Calculated properties

| crystal | symmetry | system | theory | remark | result |
|---|---|---|---|---|---|
| a-InGaZnO4 obtained at a quenching rate of 3 K ps⁻¹ | - | In atom (neighbours O at 2.05, 2.09, 2.14, 2.15 and 2.28 Å; nearest metal Zn at 2.83 Å; 4.32 Å from the defect) at an O vacancy (charge +1; the missing O was bonded to 1 In, 1 Ga and 1 Zn; nearest metals In at 2.0 Å, Zn at 2.0 Å, Ga at 2.6 Å, Ga at 3.2 Å and In at 3.8 Å) | DFT-r2SCAN | a learned potential made the glass; it may ionize in a larger cell; this form is never the stable one in HSE06 | l = 0 component of the spin population in the atom's PAW augmentation sphere 0.004 electrons; on-site p spin magnetisation within the PAW radius 0.001 electrons; d-orbital spin population in the atom's PAW sphere 0.000 electrons |
| otherwise hydrogen-terminated 4H-SiC(0001) surface with steps one bilayer high | - | reaction C2H4(g) → C2H4* (addition to dangling bonds; one C atom bonds to each site) at an atom of a step's edge and the lower terrace's nearest (bare C and bare Si), cell cross-section 2.62 nm² parallel to the surface | transition-state theory on HSE06-D3(BJ)//r2SCAN+rVV10 | r2SCAN+rVV10 missed its lab check on barriers | log10(rate/s⁻¹) per free site from the gas at 1 Torr, 1100 °C 3.6; log10(rate/s⁻¹) per free site from the gas at 1 Torr, 1350 °C 3.6; log10(rate/s⁻¹) per free site from the gas at 1 Torr, 1600 °C 3.6 |
| amorphous indium gallium zinc oxide with an atomic ratio of In:Ga:Zn = 2:1:1 | - | O atom (bonded to 1 Ga and 2 Zn; to 1 In, 1 Ga and 2 Zn without the defect; 2.64 Å from the defect) at interstitial H (charge -1; as a hydroxyl; nearest metals In at 2.5 Å, Zn at 2.6 Å, Ga at 2.6 Å, In at 2.6 Å and In at 3.0 Å) | LAK on r2SCAN geometries | such values missed their lab check; a learned potential made the glass; it may ionize in a larger cell; metals trap two of the electrons, and in HSE06 such forms are almost never as stable as charge +1; includes a lasting rearrangement of the glass | ¹⁷O NMR quadrupolar coupling parameter C_Q 4.62 MHz |
| H2O2 on low-cristobalite SiO2(101) with OSiMe3 and OH densities of 2.4 and 2.4 per nm², respectively | - | non-dissociative adsorption, θ = 0.61 nm⁻² | ωB97M-V//r2SCAN+rVV10 | not checked against measurements; one of several forms of this termination; at best metastable, as a reacted form is lower in r2SCAN+rVV10 | adsorption energy, defined as E(adsorbate/surface) − E(surface) − E(free adsorbate) -0.77 eV |
| diamond cubic Si | Fd-3m | Se on Si's site next to Se on Si's site, charge 0, atom: Se with 3 Si at 2.41 to 2.42 Å, part of the defect | HSE06 ΔSCF on r2SCAN geometries | such values missed their lab check, which had only other elements; one k-point can split like atoms by about 0.3 eV; less sure, as charge may have moved towards the hole | Se 3d core-level shift with respect to Se_Si in the 0 charge state -0.60 eV |
| Ni2Si | Pnma | - | RPBE | not checked against measurements | G/A (ballistic) across (111) 0.633 ×10¹⁵ S/m²; orientation-averaged ballistic conductance per unit area 0.624 ×10¹⁵ S/m² |
| bare W(110) | - | reaction Si2Cl6 → Si2Cl5* + Cl* at a full inhibitor layer of (dimethylamino)trimethylsilane (bound by SiMe3(NMe2) → SiC5H14N* + ½ H2; 2.0 per nm²), 1.48 nm² cell | optB88-vdW//r2SCAN+rVV10 | not checked against measurements; from a constrained structure, not a true saddle; the inhibitors move aside, over an unknown barrier; the top may be a constrained point on the way into the layer | ETS − E(separated reactants) 0.77 eV; ΔETS, inhibited minus uninhibited surface, each at its best site 1.27 eV |
| tetragonal (P42/nmc) Hf0.5Zr0.5O2 with uncompensated vacancies on 1.56% of the O sites | - | clamped to the polar phase's (001) plane at 0% biaxial strain, in its own lowest orientation, one quasi-random Hf16Zr16O63 cell | DFT-PBEsol | the same calculation in r2SCAN+rVV10 missed its lab check | direction-averaged clamped-strain static permittivity 76.0; static relative permittivity perpendicular to the film plane, strain held fixed, 4-fold axis lying in the plane 105.4; lowest principal static κ at fixed strain 18.7; intermediate principal component of the static permittivity tensor (clamped) 94.4; maximum principal static dielectric constant, strain-clamped 114.9 |